Simulation summary

| Formula | Symmetry | Case | Theory | Remark | Result |
|---|---|---|---|---|---|
| NiAl | Pm-3m | dissolved Sc, rich limits set by the pure elements or spontaneous vacancies, ignoring other compounds | PBEsol on r2SCAN geometries | the same calculation in r2SCAN missed its lab check; this route is in doubt | equilibrium activation energy for diffusion by the Ni vacancy mechanism, relative to its most stable site (Ni-rich limit) 6.57 eV; Q (V_Al mechanism, equilibrium, Ni-rich, from the most stable site) 2.69 eV; Q (V_Ni mechanism, equilibrium, Al-rich, from the most stable site) 3.21 eV; equilibrium activation energy for diffusion by the Al vacancy mechanism, relative to its most stable site (Al-rich limit) 3.81 eV |
| Al on Si's site with added H near the interface of nitrided SiO2 on the polar faces of 4H-SiC | - | 5.8 Å into the 4H-SiC from interface 1, the Si face, (0001), of 4H-SiC against nitrided SiO2 | HISS | one site in one model; shallow levels aren't counted | q(EF = E_VBM), 4H-SiC 1 e; thermodynamically stable charge state with the Fermi level at the 4H-SiC CBM -2 e |
| hydroxylated hexagonal La2O3(0001) (10.0 OH/nm²) | - | O atom (in C4H13HfN2O; bonded to H and Hf; accepting an H bond from O) of the adsorbed product of the step O-Hf(NMe2)3* + H2O → O-Hf(NMe2)2(OH)* + HNMe2 (earlier: Hf(NMe2)4 binds at O-H and loses NMe2 as HNMe2), coverage 0.83 per nm² | r2SCAN ΔSCF on r2SCAN+rVV10 geometries | not checked against measurements; one of several forms of this termination; the surface is metastable, as it has a lower form; the product may have lower forms | ΔBE_initial(O 1s) vs. O bonded to 2 H in H2O(g) -2.58 eV |
| AlN | - | Y(Al)-C(N) pair, charge 0, spin 1/2, about C3v symmetry, nucleus: Y with 4 N at 2.16 to 2.98 Å and 1 C at 2.22 Å, part of the defect, 2.22 Å from the atom with the most spin | HSE06 hybrid DFT | the isotropic part lacks core polarization | ⁸⁹Y principal hyperfine coupling constant (smallest in magnitude) -121 MHz; ⁸⁹Y principal hyperfine coupling constant (intermediate in magnitude) -121 MHz; ⁸⁹Y HFC principal value (largest in magnitude) -159 MHz |
| h-BN | P63/mmc | Al on B's site next to B on N's site, at the measured lattice, charge +3, spin 1/2, about Cs symmetry, nucleus: N with 3 B at 1.52 Å and 1 Al at 1.98 Å, 4.0 Å from the atom with the most spin | PBEsol on HSE06 geometries | - | isotropic hyperfine parameter A_iso of ¹⁴N 11.3 MHz; nitrogen-14 anisotropic hyperfine parameter (A∥ − a)/2 1.11 MHz; ¹⁴N nuclear quadrupole coupling constant 0.54 MHz; N↑ − N↓ in the atom's Voronoi cell 0.021 electrons |
| SiH3SiHSiH3 adsorbed on Si-terminated IrSi(011) (axes b < a < c) precovered with 4.4 PF3 per nm² | - | 1.57 nm² cell | RPBE//rev-vdW-DF2 | the same calculation in rev-vdW-DF2 missed its lab check on clean surfaces; an adsorbate has partly split; an adsorbed state may be short-lived | adsorption energy relative to that on the clean surface (positive = destabilized) 2.38 eV |
| polar o-Hf0.5Zr0.5O2 co-doped on the cation sublattice with Y (6.25%) and W (3.12%) | - | stress-free, one quasi-random Zr15Hf14Y2WO64 cell | r2SCAN+rVV10 | not checked against measurements | lattice parameter a 5.262 angstrom; b-axis lattice parameter 5.054 angstrom; cell length c 5.078 angstrom |
| the aqueous cleavage of the Si-N bond of SiF2-NH in the ring SiF2NH(SiH2NH) (a cluster model of silicon nitride) by HF with H3O⁺ | - | 3 further explicit waters, etchant at 1 mol/L, its parts already together, associative path | ωB97M-V/SMD//B3LYP-D4 | this method missed its lab check; the change with temperature is unreliable; rough, as its top isn't a saddle; ωB97M-V's Si-N barriers are far below those from measured etch rates | largest free energy barrier at 80 °C measured from the reactants or any preceding minimum 36.4 kJ mol⁻¹; log10 of the Eyring rate constant per bond (s⁻¹) at 80 °C and 1 M preassociated etchant 7.5 |
| clean Cu(100) | - | O atom (bonded to H and O, and to Cu of the surface; one of 2 alike) of intact adsorbed H2O2, coverage 0.99 per nm² | r2SCAN+rVV10 | at best metastable, as a reacted form is lower | O–H bond length 0.97 angstrom; internuclear distance of the oxygen-oxygen bond 1.51 angstrom; oxygen–copper bond distance to the surface 2.19 angstrom; perpendicular height above the outermost heavy atom of the adsorbate-free substrate 2.2 angstrom |
| polar o-phase (Pca21) ZrO2 (001) film with 6 layers of metal ions and vacuum on both sides | - | polar axis c, 1×2 cell, with 2 × (OH⁻ added on the positive face and H⁺ added on the negative face), doped with 2 La for Zr and 1 O vacancy per 53 Å² cell, dopants in the middle layers | r2SCAN on r2SCAN+rVV10 geometries | not checked against measurements; the doped film is only metastable; includes a rearrangement of a face | La solution energy with hexagonal La2O3 as reactant and monoclinic ZrO2 as product 0.096 eV per La |
| clean GaP(110) | - | reaction H2Se(g) → SeH* + H* (dissociative adsorption; SeH goes to the Ga atom and H to the P atom) at two bonded surface atoms (bare Ga and bare P), 1.25 nm² cell | r2SCAN+rVV10 | - | final length of the Se-Ga bond formed in the reaction 2.36 angstrom; final length of the H-P bond formed in the reaction 1.41 angstrom |
| gaseous BMe(OH) | - | name: hydroxo(methyl)boron | G0W0@ωB97X-D3(BJ)//ωB97X-D3(BJ) | not checked against measurements | binding energy of occupied level 1, counted from the highest, with levels of like energy grouped 7.9 eV; binding energy of occupied level 2, counted from the highest, with levels of like energy grouped 13.2 eV; binding energy of occupied level 3, counted from the highest, with levels of like energy grouped 13.5 eV; binding energy of occupied level 4, counted from the highest, with levels of like energy grouped 13.6 eV; binding energy of occupied level 5, counted from the highest, with levels of like energy grouped 14.3 eV; binding energy of occupied level 6, counted from the highest, with levels of like energy grouped 14.6 eV |
| beta-Si3N4 | P63/m, hexagonal | Mg(Si)-B(Si) pair, charge 0, spin 1/2, about C1 symmetry, nucleus: B with 3 N at 1.48 to 1.50 Å, part of the defect, 2.75 Å from the atom with the most spin | HSE06 hybrid DFT | - | nuclear quadrupole coupling constant of ¹¹B 3.41 MHz; EFG asymmetry parameter η 0.08; N↑ − N↓ in the atom's Voronoi cell 0.000 electrons; local p-channel spin population (PAW-sphere projection) -0.003 electrons |
| Ta | Im-3m | N trapped at a vacancy, vacancies in equilibrium, under 1 bar of N2, if no compound forms | r2SCAN+rVV10 on rescaled r2SCAN geometries | not checked against measurements | log₁₀ ceq (dissolved N atoms per host atom, T = 800 °C) -2.1 |
| the reaction ZrCp2Cl* → ZrCp2* + Cl* on Si-terminated ZrSi2(021) (axes c < a < b) | - | - | rev-vdW-DF2 | this method puts whole depositions too far uphill | reaction energy E_rxn, non-interacting separate adsorbates -0.44 eV |
| amorphous 4:2:3 indium-gallium-zinc oxide | - | O atom (neighbours Zn at 1.90 Å (which has 4 O), Zn at 1.95 Å (4 O), In at 2.00 Å (4 O); 2.76 Å from the defect) at an O vacancy holding one H (charge 0; as H on metal; the missing O was bonded to 3 In; nearest metals In at 2.0 Å, In at 2.0 Å, In at 2.3 Å, Zn at 2.8 Å and Zn at 3.0 Å) | LAK on r2SCAN geometries | not checked against measurements; a learned potential made the glass; it may ionize in a larger cell; this form is never the stable one in HSE06 | ¹⁷O Fermi contact term -31.9 MHz; ¹⁷O hyperfine principal value (smallest in magnitude) -18.7 MHz; ¹⁷O hyperfine tensor eigenvalue of second-largest magnitude -18.8 MHz; largest-magnitude principal component of the oxygen-17 hyperfine interaction -58.1 MHz |
| Si2H6* → SiH3SiH2* + H* on Ni/Si-terminated NiSi(111) with 2.6 preadsorbed PF3 per nm² | - | 1.16 nm² cell | optB88-vdW//rev-vdW-DF2 | the same calculation in rev-vdW-DF2 missed its lab check on clean surfaces' barriers; the layer rearranges into a higher form than its reference, and a lower one may exist; it binds differently on the clean surface; the clean surface's value is doubtful | transition-state destabilization relative to the clean surface, both energies referenced to the gas (positive = less stable) 0.44 eV |
| a-InZnO (In:Zn = 1:2) | - | O atom (of a hydroxyl; neighbours Zn at 1.99 Å (which has 4 O), Zn at 2.03 Å (4 O), Zn at 2.12 Å (6 O); H at 0.986 Å; 0.99 Å from the defect) at interstitial H (charge +1; as a hydroxyl; nearest metals Zn at 2.3 Å, Zn at 2.4 Å, In at 2.5 Å, Zn at 2.5 Å and Zn at 2.6 Å) | LAK on r2SCAN geometries | such values missed their lab check; a learned potential made the glass | ¹⁷O NMR quadrupolar coupling parameter C_Q -5.45 MHz; EFG asymmetry parameter η 0.38 |
| amorphous In-Ga-Zn oxide (In:Ga:Zn = 5:1:3) | - | Zn atom (bonded to 4 O; 3.45 Å from the defect) at an O vacancy (charge 0; the missing O was bonded to 1 In, 1 Ga and 1 Zn; nearest metals Ga at 1.4 Å, Zn at 1.6 Å, In at 2.1 Å, Zn at 3.3 Å and Zn at 3.4 Å) | r2SCAN meta-GGA | not checked against measurements; a learned potential made the glass; with the core hole its sign may differ | initial-state Zn 1s binding energy relative to the average for zinc in the defect-free film 0.26 eV; defect-induced initial-state shift in the Zn 1s binding energy of the same atom -0.12 eV |
| amorphous In-Zn oxide (In:Zn = 2:1) | - | O atom (bonded to 4 In at 2.05 to 2.45 Å), defect-free, quenched sample 3 | LAK on r2SCAN geometries | such values missed their lab check; a learned potential made the glass | ¹⁷O NMR quadrupolar coupling parameter C_Q -2.38 MHz |
| solute Zn atom at the coincidence boundary between the (0001) faces of Ru and Ti | - | one solute atom per 1.01 nm², matched at 16:13 surface cells, rotated by 13.9°, Ti strained by 2.2% and 2.2% | r2SCAN meta-GGA | not checked against measurements; an idealized interface, with no sites tried inside the Ti; the conductor would break within itself first | FS segregation energy on the Ti side of the fracture (reference: substitutional solute in bulk Ru, negative = bound) -0.59 eV |
| beta-Ga2O3 | C2/m, monoclinic | Vac(O)-Be(Ga) pair, charge +1, at a 4-fold site of Ga and a 3-fold site of O, Cs symmetry, local vibrational mode: the highest of 2 | HSE06 at r2SCAN's lattice | its lab check passed, but had no case like this | harmonic vibrational frequency 942 1/cm |
| Si-substituted perovskite BaTiO3 (1 Si on Ti sites per 8 formula units) | - | stress-free, space group Cm, pseudocubic axes a ≤ b ≤ c | r2SCAN+rVV10 | not checked against measurements; functionals give different forms of the perovskite cell; functionals disagree on how polar it is; the cell is polar, so this may be a frozen ferroelectric's response; includes local shifts around the defects | ionic contribution to the polarization based on formal charges 33.0 μC cm⁻² |
| hexagonal NbN | P-6m2, hexagonal | Os diffusion via vacancies, on Nb's site, paired with a vacancy of Nb | RPBE on r2SCAN geometries | not checked against measurements; activation energies built on it missed their lab check | barrier to migration parallel to the (001) plane 3.48 eV; upper bound on the 3D migration barrier 4.09 eV; E_saddle,max (solute hops) − E_min (solute–vacancy pair) 3.22 eV |
| cubic AuAl2 | Fm-3m, cubic | B(i) defect, another low site, B next to 1 Au and 4 Al, 1.40 Å from the nearest ideal Au site | r2SCAN meta-GGA | not checked against measurements; the lowest interstitial has a host atom off its site, which may take a high barrier to reach | site energy relative to the r2SCAN minimum, B surrounded by 8 Al with displaced host Au, ZPE-uncorrected 0.14 eV |
| a bilayer of H-WSTe (S-W-Te from the bottom) sliding from AbA BcB to AbA CaC stacking | - | sites lettered from the bottom, anions in capitals | rev-vdW-DF2 | not checked against measurements; rough, as the gap is nearly or fully closed; sensitive to the choice of valence shells | interlayer binding energy (in AbA BcB stacking) 24.29 meV/Å²; sliding barrier out of AbA BcB stacking 27.19 meV per unit cell; sliding barrier per area (out of AbA BcB stacking) 2.804 meV/Å²; activation energy for sliding away from AbA CaC stacking 9.34 meV per unit cell; peak interlayer shear stress (out of AbA BcB stacking) 656 MPa |
| a-InGaO (In:Ga = 1:2) | - | O atom (bonded to 2 In and 1 Ga; 3.37 Å from the defect) at interstitial H (charge -1; as a hydroxyl; nearest metals Ga at 2.4 Å, Ga at 2.5 Å, Ga at 2.6 Å, Ga at 2.6 Å and In at 2.8 Å) | r2SCAN meta-GGA | not checked against measurements; a learned potential made the glass; metals trap two of the electrons, and in HSE06 such forms are almost never as stable as charge +1; includes a lasting rearrangement of the glass; without the cell's charged background, about 0.2 eV higher per unit of positive charge; with the core hole its sign may differ | initial-state O 1s binding energy relative to the average for oxygen in the defect-free film -0.58 eV; defect-induced initial-state shift in the O 1s binding energy of the same atom -0.34 eV |
| α-quartz SiO2 | P3221, trigonal | H(i)-Vac(Si) pair, net spin 2 μB at charge +1 and 1 μB at charge 0 | r2SCAN meta-GGA | one vibration describes it poorly; from an extrapolated curve; such barriers missed their lab check, and real ones can be far lower | electron capture barrier Eb (classical, CCD, initial charge state q = +1) 0.69 eV; Marcus barrier for conduction-band electron capture by the +1 charge state 0.30 eV; hole capture barrier Eb (classical, CCD, initial charge state q = 0) 0.22 eV; nonradiative hole capture barrier in the Marcus approximation, charge state 0 before capture 0.23 eV |
| Mo_i in amorphous MgSiO3 | - | charge +1, mean over cells | r2SCAN meta-GGA | a learned potential made the glass; an electronic state is unsure | Bader charge of Mo at the migration saddle point 0.97 e; net spin moment at the migration saddle point 4 Bohr magnetons; closest-atom distance from Mo in the transition-state configuration for migration 2.10 angstrom; elastic strain energy of the glass network at the migration transition state 2.01 eV |
| SnSSe (Se/Sn/S, bottom to top) atop monolayer ZrS2, AbC AcB stacking | - | sites lettered from the bottom, anions in capitals, strained to a common lattice | r2SCAN+rVV10 | not checked against measurements | E_VBM(Γ) − E_vac (top side) -6.584 eV; projected weight of the highest-energy valence band state on layer 1 from the bottom 1 %; projected weight of the highest-energy valence band state on layer 2 from the bottom 99 %; energy of the conduction band bottom at M with the top-side vacuum level set to zero -5.485 eV; share of the CBM partial charge density in layer 1 from the bottom 99 %; share of the CBM partial charge density in layer 2 from the bottom 1 % |
| gas-phase dissociative electron attachment e⁻ + SbMe2(NiPr2) → SbMe(NiPr2) + CH3⁻ | - | - | ωB97M-V//ωB97X-D3(BJ) | not checked against measurements | minimum energy thermochemically required for the reaction at 0 K 2.43 eV |
| hexagonal VN | P-6m2, hexagonal | Pd diffusion via vacancies, on N's site, paired with a vacancy of N | r2SCAN meta-GGA | - | Bader atomic charge of palladium in the transition-state configuration -0.85 e; μ(Pd) at the transition state 0.01 Bohr magnetons; relaxation volume at the saddle point 17.6 Å3; minimum Pd-V distance at the transition state 2.22 angstrom; minimum Pd-N distance at the transition state 2.63 angstrom |